Q: What does PBEsol give for SnAg<sub>2</sub>SbTe<sub>4</sub> [P2/m]?
A: The DOS within ~0.2 eV of E<sub>F</sub> is 0.269 states/eV per atom.

Q: What does MGGAC give for Sn<sub>2</sub>Ta<sub>6</sub>As [P-62m]?
A: The DOS within ~0.2 eV of E<sub>F</sub> is 0.754 states/eV per atom.

Q: What does HSE06 give for BaSrCd2 [R3m]?
A: The DOS within ~0.2 eV of E<sub>F</sub> is 0.721 states/eV per atom and the ⟨v<sub>F</sub>⟩ is 4.126 10⁵ m/s.

Q: What does LDA give for Hf<sub>4</sub>C<sub>2</sub>AsSe [P-6m2] (under biaxial strain of -2.25% in the (0001) plane)?
A: The DOS within ~0.2 eV of E<sub>F</sub> is 0.298 states/eV per atom.

Task: estimate the r2SCAN result for Al<sub>5</sub>NiRu<sub>4</sub> [C2/m] (lattice fixed to that of Ru<sub>4</sub>NiSi<sub>5</sub>).
Answer: DOS within ~0.2 eV of E<sub>F</sub> 0.392 states/eV per atom, G<sub>H</sub> 146.2 GPa, E<sub>VRH</sub> 372.5 GPa, Poisson's ratio ν<sub>H</sub> in the Hill approximation 0.274, aggregate compressional wave velocity V<sub>P</sub> 7.591 km s⁻¹ and transverse elastic wave velocity in the polycrystal 4.234 km s⁻¹

Measurements on Pt (Fm-3m) find a shear modulus of 61 GPa (fcc), a Young's modulus of 166 GPa (fcc), a C11 of 347 GPa (cubic, single crystal, 298 K) and a C12 of 250.7 GPa (fcc, 298 K).
Q: What does rev-vdW-DF2 give for Pt [Fm-3m]?
A: The DOS within ~0.2 eV of E<sub>F</sub> is 1.838 states/eV per atom, the ⟨v<sub>F</sub>⟩ is 4.223 10⁵ m/s, the G<sub>H</sub> is 62.14 GPa, the E<sub>VRH</sub> is 172.8 GPa, the elastic constant C<sub>11</sub> is 326.8 GPa and the elastic constant C<sub>12</sub> is 230.9 GPa.

Task: estimate the PBEsol result for CuNiSrSi [R3m].
Answer: DOS within ~0.2 eV of E<sub>F</sub> 0.461 states/eV per atom and ⟨v<sub>F</sub>⟩ 5.564 10⁵ m/s

Task: estimate the AM05 result for InAlPBi [P3m1].
Answer: DOS within ~0.2 eV of E<sub>F</sub> 0.243 states/eV per atom and ⟨v<sub>F</sub>⟩ 3.405 10⁵ m/s